r2SCAN with a full core hole run on amorphous In-Ga-Zn-O (In:Ga:Zn = 2:2:1), hydroxyl's O at interstitial H (charge +1) (remark: such values missed their lab check; a learned potential made the glass; some sites include a lasting rearrangement of the glass) finished: O K-edge XAS onset shift vs. the same atom without the defect (mean of 16 sites) = 1.79 eV, ΔE_onset (O K-edge XAS, same atom with defect minus without, min over 16 sites) = 1.01 eV, chemical shift of the O K absorption edge onset relative to the same atom with no defect (top of the range over 16 sites) = 2.59 eV, standard deviation (1σ) of the O K-edge absorption onset shift over 16 sites = 0.43 eV, shift in the O K-edge absorption threshold from that of the same atom with no defect, average of the 3 sites with bonds to 1 gallium and 1 zinc atoms = 1.87 eV, shift in the O K-edge absorption threshold from that of the same atom with no defect, average of the 3 sites with bonds to 1 indium and 1 gallium atoms = 1.22 eV
LC-ωPBE-D3(BJ)/SMD//B3LYP-D4 run on H3O⁺-mediated Si–N hydrolysis in the SiN_x cluster model SiF3-NH2 in aqueous acid, associative pathway, 3 additional explicit waters, etchant concentration 1 mol/L (remark: this method missed its lab check; probably too high, as the hydronium must stay beside the bond) finished: Gibbs free energy of the product complex relative to the separated reactants at 25 °C = -57.7 kJ mol⁻¹
LDA run on wurtzite-type Al0.67Sc0.33N containing Ge at 12.5% of cation sites and charge-balancing cation vacancies at 4.17% of cation sites, no applied stress, one quasirandom Al24Sc16Ge6N48 supercell, single-domain homogeneous reversal by way of the h-BN-type structure (remark: the same calculation in r2SCAN+rVV10 missed its lab check; real films switch at far lower fields) finished: intrinsic coercive field from max. dE/dP along the path, forward switching = 11.0 MV/cm, intrinsic coercive field from max. dE/dP along the path, backward switching = 11.2 MV/cm
scalar-relativistic MP2 run on pair of neutral N and Nb atoms in vacuum, lowest electronic state found, unrestricted calculation (remark: unlike r2SCAN's) finished: excess of α over β electrons at an interatomic distance of 0.9 Å = 2, excess of α over β electrons at an interatomic distance of 1 Å = 2
HSE06 (partly with r2SCAN force constants) + T-matrix and Boltzmann transport run on alpha-Al2O3 in R-3c, V on Al's site, charge -1, 3 unpaired electrons, no free-carrier scattering, 1e20 defects/cm³ (remark: the same calculation in r2SCAN missed its lab check on dopants that give free carriers; the defect's scattering is probably a little low; leaves out scattering by the defect's spin or reorientation) finished: lattice thermal conductivity perpendicular to the c axis at 300 K = 32.9 W/m·K, lattice thermal conductivity along the c axis at 300 K = 33.9 W/m·K
HSE06 on r2SCAN geometries run on amorphous In-Zn oxide (In:Zn = 1:1), O atom (bonded to 3 In and 1 Zn; 3.79 Å from the defect) at interstitial H (charge +1; as a hydroxyl; nearest metals Zn at 2.4 Å, In at 2.5 Å, Zn at 2.6 Å, In at 2.6 Å and In at 2.7 Å) (remark: such values missed their lab check; a learned potential made the glass) finished: ¹⁷O quadrupole coupling C_Q (eQV_zz/h) = 2.20 MHz
RPBE//rev-vdW-DF2 run on the reaction CH3CCHC* → CH2CCHC* + H* on Ru(10-15) (remark: not checked against measurements) finished: Δ_rE for separately adsorbed species = 0.05 eV
HSE06 (relaxed in HSE06) run on V_O in amorphous Ga-Zn-O (Ga:Zn = 1:2 at. ratio), S3 (156-atom structural model) (remark: a learned potential made the glass; not checked against measurements; corrected for the glass's own relaxation) finished: activation energy for long-range migration out of the deepest trap site, charge +2 = 1.33 eV
scalar-relativistic r2SCAN run on pair of neutral Al and Xe atoms in vacuum, lowest electronic state found, relative to the separated-atom limit (remark: not checked against measurements) finished: interatomic potential at 0.25 Å = 7475.7 eV, interatomic potential at 0.3 Å = 4987.3 eV, interatomic potential at 0.35 Å = 3452.5 eV, interatomic potential at 0.4 Å = 2436.0 eV, interatomic potential at 0.45 Å = 1768.1 eV, interatomic potential at 0.5 Å = 1318.7 eV
transition-state theory on RPBE//r2SCAN+rVV10 run on H-terminated Si(001)-(2×1) apart from the reaction site, with one Sb atom in the nearest equivalent top-layer site not bonded to the reaction site, reaction SiHCl3(g) → SiHCl2* + Cl* (dissociative adsorption) at the two atoms of one dimer (bare Si and bare Si), no H on Sb, 2.36 nm² surface cell (remark: r2SCAN+rVV10 missed its lab check on barriers) finished: log10 of the reaction rate per free site in s⁻¹ from the gas at 1 Torr and 400 °C = -2.6, log10 of the reaction rate per free site in s⁻¹ from the gas at 1 Torr and 600 °C = -1.7, log10 of the reaction rate per free site in s⁻¹ from the gas at 1 Torr and 800 °C = -1.1, log10 of the reaction rate per free site in s⁻¹ from the gas at 1 Torr and 1000 °C = -0.6
ωB97X-D3(BJ) run on gaseous Zr(NMe2)(OH)⁺, doublet, cation of: (dimethylamido)(hydroxo)zirconium finished: distance between Zr and N = 1.929 Å, distance between Zr and O = 1.861 Å, N-Zr-O bond angle = 106 degrees
optB88-vdW//rev-vdW-DF2 run on the reaction CF3CCHC(CF2)O* → CF2CCHC(CF2)O* + F* on Al-terminated θ-CuAl2(001) (remark: the same calculation in rev-vdW-DF2 missed its lab check; the barrier may be far too high, as the path may not begin at the reactant's lowest pose) finished: forward activation barrier from the adsorbed reactant = 0.53 eV
HSE06 on r2SCAN geometries run on heavily doped Ge (Fd-3m) with Bi substituting for 0.781% of the host atoms (3.4×10²⁰ cm⁻³), non-SOC calculation, ordered array of neutral impurities, host at its undoped r2SCAN lattice constants, conduction band edge defined at L (remark: this method missed its lab check; the sampled k-points may miss some valleys) finished: optical gap widening in a charged cell of the undoped host with as many extra electrons and a uniform positive background = 0.345 eV, optical effective mass for the same electron doping modelled by a uniform neutralising background instead of dopants = 0.145 m₀, unscreened plasma energy ħω_p of the undoped host at the same electron density in jellium = 1.80 eV
LAK on r2SCAN geometries run on non-crystalline InGaZnO4, Ga atom (bonded to 4 O; 3.11 Å from the defect) at an O vacancy (charge +2; the missing O was bonded to 2 In and 1 Zn; nearest metals Zn at 2.1 Å, In at 2.2 Å, In at 2.4 Å, Ga at 3.1 Å and Ga at 3.4 Å) (remark: such values missed their lab check; a learned potential made the glass) finished: C_Q (e²qQ/h) of ⁷¹Ga = -12.7 MHz
PBEsol run on Ce-doped tetragonal ZrO2 (P42/nmc) with 6.25% of the cation sites substituted, lattice-matched to the polar phase's (001) plane under -3% biaxial strain, own minimum-energy orientation, cation disorder from a single Zr30Ce2O64 SQS (remark: not checked against measurements) finished: short lattice constant of the pseudocubic cell = 4.925 Å, intermediate pseudocubic lattice parameter = 5.115 Å, longest edge of the pseudocubic cell = 5.236 Å
ωB97M-V//ωB97X-D3(BJ) run on gas-phase dissociative electron attachment e⁻ + MoMeCl5 → MoMeCl4⁻ + Cl (remark: not checked against measurements; far from the other functionals) finished: thermochemical threshold E_th(0 K) = -2.80 eV